Ti3N2S [P63/mmc] by r2SCAN -> 11 component of the elastic stiffness tensor in Voigt notation 407 GPa, 12 component of the elastic stiffness tensor in Voigt notation 98.2 GPa, 13 component of the elastic stiffness tensor in Voigt notation 150 GPa, 33 component of the elastic stiffness tensor in Voigt notation 426 GPa, 44 component of the elastic stiffness tensor in Voigt notation 180 GPa
SrInP [Pnma] by r2SCAN+rVV10 -> average Bader volume per Sr atom 20.3 Å^3, average Bader volume per In atom 26.4 Å^3, average Bader volume per P atom 35.2 Å^3